DFT results

- IrB in Pnma: DFT (PBEsol) phonon-limited resistivity at 300 K 11.5 μΩ cm
- Nb2Ru2CN in Pm, on the lattice of Mo2Ru2CN: DFT (r2SCAN) phonon-limited resistivity at 300 K 57.1 μΩ cm
- HfZrCN in Pmn21: DFT (r2SCAN) phonon-limited resistivity at 300 K 19.3 μΩ cm
- BaYPd<sub>2</sub>Ga<sub>2</sub> in No. 164: DFT (r2SCAN) phonon-limited resistivity at 300 K 46.8 μΩ cm
- HfV<sub>3</sub>C<sub>2</sub>N<sub>2</sub> in No. 156: DFT (PBEsol) phonon-limited resistivity at 300 K 65.3 μΩ cm
- TiCoAl<sub>2</sub> in No. 123: DFT (r2SCAN) phonon-limited resistivity at 300 K 14.8 μΩ cm
- MgLaCd2 in Fm-3m: DFT (PBEsol) phonon-limited resistivity at 300 K 17.1 μΩ cm
- NiAl in No. 156: DFT (PBEsol) phonon-limited resistivity at 300 K 16.1 μΩ cm; vs expt.: NiAl (β, Pm-3m): resistivity = 8.4 μΩ cm (298 K)
- ScAuAg in No. 107: DFT (PBEsol) phonon-limited resistivity at 300 K 9.8 μΩ cm
- ScTi2N3 in Immm: DFT (PBEsol) phonon-limited resistivity at 300 K 15.7 μΩ cm
- TiMo<sub>3</sub> in No. 71: DFT (PBEsol) phonon-limited resistivity at 300 K 7.9 μΩ cm
- Zr<sub>3</sub>BN in No. 148, on the lattice of Zr3CN: DFT (PBEsol) phonon-limited resistivity at 300 K 86.0 μΩ cm